Simulation summary

Within HSE06 on r²SCAN geometries, a Ga atom (bonded to 4 O; 3.82 Å from the defect) at an O vacancy (charge 0; the missing O was bonded to 1 In and 2 Ga; nearest metals Ga at 1.6 Å, In at 1.7 Å, Ga at 2.5 Å, Zn at 3.0 Å and Ga at 3.5 Å) in low-density a-InGaZnO4 (ρ = 5.53 g/cm³) (remark: such values missed their lab check; a learned potential made the glass) is found to have a ⁷¹Ga quadrupolar coupling constant C_Q of -10.4 MHz.